{"formula": "NaTlI2", "sg": "R3m", "xc": "DFT (PBEsol)", "electron effective mass m* [m0]": 0.28}